DFT results

| compound | case | theory | remark | result |
|---|---|---|---|---|
| the aqueous conversion of [Sb(OH)2(H2O)2]⁺ (seesaw, singlet) to [Sb(OH)2(H2O)]⁺ (trigonal pyramidal, singlet) | balanced by liquid water | ωB97M-V/SMD//B3LYP-D4 with no outer waters | not checked against measurements | Gibbs energy change under standard-state conditions at 25 °C 11.9 kJ/mol |
| NO(ads) on PtSi(011) (b < a < c setting) with outermost Si layer | - | optB88-vdW//rev-vdW-DF2 | the same calculation in rev-vdW-DF2 missed its lab check on binding energies | harmonic free energy of adsorption at 10 Pa and 200 °C -0.17 eV; harmonic free energy of adsorption at 10 Pa and 300 °C 0.09 eV; harmonic free energy of adsorption at 10 Pa and 400 °C 0.34 eV |